{"formula": "SiO₂/Si₀.₇₅Ge₀.₂₅(001) strained to Si", "case": "Si atom (bonded to 3 O at 1.62 to 1.63 Å and 1 Si at 2.33 Å; 0.5 Å into the Si0.75Ge0.25 from the interface) in a stack", "xc": "DFT-HSE06", "remark": "one small model of the interface; the alloy is an ordered stand-in", "ground-state Si partial charge from intrinsic atomic orbitals [e]": 1.44}